trigonal Cu2ZrP2 (space group P-3m1, No. 164) / phonons alone in r2SCAN, at 300 K / mean free path of electrons at 300 K in r2SCAN 20.1 nm
Ta2MoTc (space group Fm-3m) / phonons alone in r2SCAN, at 300 K / mean free path of electrons at 300 K in r2SCAN 15.5 nm
orthorhombic CoThC2 (space group Amm2, No. 38) / phonons alone in r2SCAN, at 300 K / mean free path of electrons at 300 K in r2SCAN 2.8 nm
tetragonal BeCuPtIr (space group P4/nmm, No. 129) / phonons alone in r2SCAN, at 300 K / mean free path of electrons at 300 K in r2SCAN 7.9 nm